First-principles data

Calculations on bare Rh(100) following chlorine adsorption, 20.9 × 10¹⁴ cm⁻² Cl added (1.15 nm² cell) with r²SCAN+rVV10 (remark: a rebuilt layer, which a real surface needn't reach; from a provisional projection; its electronic state is in doubt; r2SCAN+rVV10's magnetism here may be an artefact) yield a mean Cl-Rh ICOHP (added Cl bonded to 3 Rh, with at least one of those over 0.6 Å above it) of -1.91 eV and a mean Cl-Rh bond order ICOBI (added Cl bonded to 3 Rh, with at least one of those over 0.6 Å above it) of 0.28.